DFT results

Within r2SCAN meta-GGA, AgO$_3$W (Pm$\bar{3}$m) is found to have a lowest of the three principal plasma energies of 5.10 eV, a principal plasma energy ratio ħω_p,mid/ħω_p,max of 1, an α$_{sol}$ (flat surface) of 38 %, a daylight transmittance at a film thickness of 10 nm of 92 %, a plasmonic FOM (−Re ε/Im ε) at 633 nm of 2.39 and a reflectance at 633 nm of 70 %. cubic O$_3$SrV was studied in r2SCAN meta-GGA, where its lowest of the three principal plasma energies equals 3.26 eV, its principal plasma energy ratio ħω_p,mid/ħω_p,max equals 1, its α$_{sol}$ (flat surface) equals 67 %, its daylight transmittance at a film thickness of 10 nm equals 92 %, its plasmonic FOM (−Re ε/Im ε) at 633 nm equals 0.00 and its reflectance at 633 nm equals 10 %. Within r2SCAN meta-GGA, BrC$_8$K$_2$ (R$\bar{3}$m) is found to have a lowest of the three principal plasma energies of 0.59 eV, a principal plasma energy ratio ħω_p,mid/ħω_p,max of 1, an α$_{sol}$ (flat surface) of 57 %, a daylight transmittance at a film thickness of 10 nm of 98 %, a plasmonic FOM (−Re ε/Im ε) at 633 nm of 0.00 and a reflectance at 633 nm of 48 %. Al$_3$C$_3$Hf (P6$_3$/mmc) was studied in r2SCAN meta-GGA, where its lowest of the three principal plasma energies equals 0.97 eV, its principal plasma energy ratio ħω_p,mid/ħω_p,max equals 1, its α$_{sol}$ (flat surface) equals 55 %, its daylight transmittance at a film thickness of 10 nm equals 71 %, its plasmonic FOM (−Re ε/Im ε) at 633 nm equals 0.00 and its reflectance at 633 nm equals 14 %. Within r2SCAN+rVV10, Cu$_7$Ge$_7$Li$_{22}$Te$_4$ (R3m) is found to have a lowest of the three principal plasma energies of 0.03 eV, a principal plasma energy ratio ħω_p,mid/ħω_p,max of 1, an α$_{sol}$ (flat surface) of 45 %, a daylight transmittance at a film thickness of 10 nm of 85 %, a plasmonic FOM (−Re ε/Im ε) at 633 nm of 0.44 and a reflectance at 633 nm of 32 %. Cs$_2$K$_2$ORb$_2$ (I4$_1$/acd) (wavelength: 633, thickness: 10) was studied in r2SCAN meta-GGA, where its lowest of the three principal plasma energies equals 1.86 eV, its principal plasma energy ratio ħω_p,mid/ħω_p,max equals 1, its transparency bandwidth above the lowest plasmon energy equals 9.86 eV, its reflectance at 633 nm equals 67 %, its plasmonic FOM (−Re ε/Im ε) at 633 nm equals 1.75 and its lightness in CIE L*a*b* colour space equals 80. Ca2BiMnSe4 (P4/mmm) (wavelength: 633, thickness: 10) was studied in r2SCAN+rVV10, where its lowest of the three principal plasma energies equals 4.79 eV, its principal plasma energy ratio ħω_p,mid/ħω_p,max equals 0.98, its transparency bandwidth above the lowest plasmon energy equals 0.51 eV, its reflectance at 633 nm equals 4 %, its plasmonic FOM (−Re ε/Im ε) at 633 nm equals 0.00 and its lightness in CIE L*a*b* colour space equals 45. Within r2SCAN meta-GGA, Li2Hf6CON6 (Fm-3m) is found to have a lowest of the three principal plasma energies of 5.14 eV, a principal plasma energy ratio ħω_p,mid/ħω_p,max of 1, an α$_{sol}$ (flat surface) of 50 %, a daylight transmittance at a film thickness of 200 nm of 30 %, a plasmonic FOM (−Re ε/Im ε) at 555 nm of 0.00 and a reflectance at 555 nm of 11 %.